Calculations on bond scission in SiCl$_2$CH$_2$CHCH$_2$* to give CH$_2$CHCH$_2$* and SiCl$_2$* on NiSi(010) with a mixed Ni–Si termination (axis convention b < a < c) with harmonic transition-state theory on RPBE//rev-vdW-DF2 (remark: the saddle has no imaginary mode on a rigid slab) yield a log₁₀ of the forward rate constant k$_f$ (s⁻¹) at 200 °C of 0.2, a log₁₀ of the forward rate constant k$_f$ (s⁻¹) at 300 °C of 2.3, a log₁₀ of the forward rate constant k$_f$ (s⁻¹) at 400 °C of 3.9 and a log10 of the backward rate constant in site⁻¹ s⁻¹ at 300 °C and unit coverages of 2.5.
With PBEsol ΔSCF on HSE06 geometries, we obtain for a Si atom (bonded to 4 O at 1.61 to 1.62 Å; bonded to the added O; 3.4 Å into the amorphous SiO2 from the interface) at interstitial O (charge -1; spin moment 1 μB; 4.1 Å into the amorphous SiO2 from the interface) in a stack of SiO$_2$/Si(001) (biaxial strain: 1.5%, compressive) (remark: atoms' shifts narrowly missed their lab check; one small model of the interface; the mean of any spin-split line; includes a wider rearrangement of the stack; atoms move off their sites; a lower structure may be missing; the frozen core made Si's shifts 12% too large in test molecules; includes this model's interface dipole; not converged with the cell's size) a Si 2p binding energy minus its mean over interior atoms of the silicon without the defect of 3.21 eV.
Calculations on a Sr$_{\mathrm{Si}}$ center in silicon-I (q = +1, S = 1/2, Sr displaced from the lattice site) with DFT-r2SCAN (remark: rough, as its spin state depends on the k-points) yield a strontium–silicon separation (2 closest Si atoms neighbouring Sr or its initial position) of 2.90 angstrom and a Sr–Si distance (3rd to 4th nearest Si among the neighbors of Sr and of its initial site) of 3.07 angstrom.
Calculations on the (La$_{\mathrm{Al}}$ + Ca$_{\mathrm{Al}}$) complex in α-aluminum oxide (charge 0, spin 1/2, about C1 symmetry, nucleus: Ca with 6 O at 2.03 to 2.47 Å, part of the defect, 2.47 Å from the atom with the most spin) with r2SCAN on HSE06 geometries yield a calcium-43 NQCC of -6.04 MHz and a N↑ − N↓ in the atom's Voronoi cell of -0.004 electrons.
Calculations on the aqueous equilibrium [Pd(C3H4N2)(H2O)3]²⁺ + C3H4N2 ⇌ [Pd(C3H4N2)2(H2O)2]²⁺ + H2O (ligand, in any protonation state: pyrazole) with ωB97M-V/SMD//B3LYP-D4 with no outer waters (remark: this method missed its lab check; the method's mean absolute error on like measurements is 9.3 log units) yield a common logarithm of the equilibrium binding constant at 25 °C of 8.9 and a standard Gibbs free energy of reaction at 25 °C of -51.1 kJ/mol.
Calculations on a Co atom (bonded to 5 C and Co; one of 2 alike) of intact adsorbed dicobalt hexacarbonyl tert-butylacetylene on clean ($\bar{1}$11)-oriented monoclinic ZrO$_2$ surface (coverage = 0.75/nm2) with PBEsol ΔSCF on r2SCAN+rVV10 geometries (remark: not checked against measurements; at best metastable, as a reacted form is lower; less sure for a transition metal in a compound) yield a core-level Co 2p3/2 binding-energy shift (relative to Co bonded to 5 C and Co in gaseous CCTBA) of -1.50 eV.
With DD-r2SCAN, we obtain for a N$_{\mathrm{O}}$ center in HfZrO$_4$ (HZO) (Pc, #7) (at an O site coordinated by 1 Hf and 2 Zr (mean distance 2.11 Å), magnetic moment 0 μB in charge state +3 and 1 μB in charge state +2, metastable configuration in charge state +2) (remark: it has rearranged away from the named sites; a lower electronic state was found; the carrier changes its orbital on the way; one vibration describes it poorly; such barriers missed their lab check, and real ones can be far lower) an E$_b$ (Marcus), electron capture, q = +3 of 0.15 eV.
Calculations on the step SiF$_3$(N(CH$_3$)$_2$) + H$_2$O → CH$_3$(NHCH$_3$) + SiF$_3$(OH) in aqueous medium (solutes in molecular (undissociated) form, 1 M in pure water, implicit solvation only) with PBE0-D3(BJ)/SMD//B3LYP-D4 (remark: checked against only a few measurements) yield a Gibbs free energy of reaction at 25 °C of -46.5 kJ/mol.
Calculations on a thermal TaI$_5$/(CH$_3$)$_3$CNH$_2$ ALD process for TaN on the N-terminated (10$\bar{1}$1) face of ε-TaN (doses: 10 Pa for 2 s then 100 Pa for 10 s, with 5 s purges) with a mean-field microkinetic model on r2SCAN+rVV10//rev-vdW-DF2 (worse than guessing on published processes) (remark: this model missed its lab check; the model lacks some of a nitride's states, so a lack of growth may be false; no growth of TaN, with solid Ta3I7 favoured; that may be false, as this functional puts deposition too far uphill) yield a net areal density of N atoms added per cycle at 100 °C of 0.00 atoms/nm², a net areal density of Ta atoms added per cycle at 100 °C of 0.00 atoms/nm², a net areal density of N atoms added per cycle at 200 °C of 0.00 atoms/nm² and a net areal density of Ta atoms added per cycle at 200 °C of 0.00 atoms/nm².
With DFT-r2SCAN, we obtain for wurtzite AlN co-doped with Ca (16.7% of cation sites) and Ge (16.7% of cation sites) (stress-free, Al$_{32}$Ca$_8$Ge$_8$N$_{48}$ SQS supercell, one configuration) (remark: the same calculation in HSE06 missed its lab check) a calculated band gap (counting any defect levels) of 2.08 eV.
Calculations on a Mg$_{\mathrm{Si}}$ center in GeSi$_3$ (P$\bar{4}$m2, #115) (ordered alloy, Wyckoff 2g, site coordination 2 Si + 2 Ge, d$_{avg}$ = 2.38 Å) with DD-RSH-CAM (remark: this method missed its lab check) yield a most positive thermodynamically stable charge state of 0.00 e.
Calculations on the dissociation of adsorbed H$_2$O into adsorbed OH and H on Ir(211) with 1.6 preadsorbed Cp ligands per nm² (surface cell area 1.82 nm²) with RPBE//rev-vdW-DF2 yield an E$_{TS}$ − E$_{IS}$, with the adsorbed reactant as initial state of 0.56 eV and a reverse reaction barrier with respect to separately adsorbed products of 1.21 eV.
Calculations on one H2O molecule in amorphous GeSe2 (at one cell's lowest site, centred 3.13 Å from the nearest atom of the undisturbed glass, closest contact H to Se 2.61 Å) with PBE0-D3(BJ) on r2SCAN+rVV10 geometries (remark: not checked against measurements; a learned potential made the glass) yield an insertion energy (from the gas phase, negative when bound) of -0.49 eV.
With LAK on r2SCAN geometries, we obtain for an O atom (bonded to 2 In and 1 Zn; 3.78 Å from the defect) at interstitial H (charge -1; as a hydroxyl; nearest metals Zn at 2.3 Å, Ga at 2.5 Å, In at 2.7 Å, In at 3.0 Å and Ga at 3.1 Å) in a-InGaZnO (In:Ga:Zn = 2:3:1) (remark: such values missed their lab check; a learned potential made the glass; it may ionize in a larger cell; metals trap two of the electrons, and in HSE06 such forms are almost never as stable as charge +1; includes a lasting rearrangement of the glass) a nuclear quadrupole coupling constant C_Q of ¹⁷O of 4.16 MHz.
With transition-state theory on r2SCAN+rVV10, we obtain for one N2 molecule in amorphous-phase InGaZnO$_4$ (at the bottleneck of one simulation cell, centered 1.25 Å from the nearest atom of the unperturbed glass, shortest guest–host contact N···O 2.21 Å) (remark: not checked against measurements; a learned potential made the glass; bonds of the glass change; what the saddle joins is unconfirmed; the barrier is only a lower bound for its path; a lower path may be missing; uncertain by an order of magnitude or more; a real film may be far more permeable) a decimal logarithm of the permeability P (mol m⁻¹ s⁻¹ Pa⁻¹) of that simulation cell in the dilute-gas limit at 25 °C of -82.0, a decimal logarithm of the permeability P (mol m⁻¹ s⁻¹ Pa⁻¹) of that simulation cell in the dilute-gas limit at 200 °C of -57.1 and a decimal logarithm of the permeability P (mol m⁻¹ s⁻¹ Pa⁻¹) of that simulation cell in the dilute-gas limit at 400 °C of -44.5.
With ωB97M-V/SMD//B3LYP-D4, we obtain for the aqueous oxidation of the Si-H bond of Si-H on the dimer of a nine-atom cage cut from Si(100) and capped with H (a cluster model of silicon) by H2O2 with NH3 (1 mol dm⁻³ preassociated etchant, 3 further water molecules treated explicitly, oxidation in more than one elementary step) (remark: this method missed its lab check; the change with temperature is unreliable; probably too high, as this functional overestimates saddles with a long O-O bond) a ΔG‡ at 80 °C (maximum rise in G from the reactants or any prior minimum) of 127.9 kJ/mol and a log10 of the reaction rate per bond in 1/s from the Eyring equation at 80 °C with the preassociated etchant complex at 1 M of -6.0.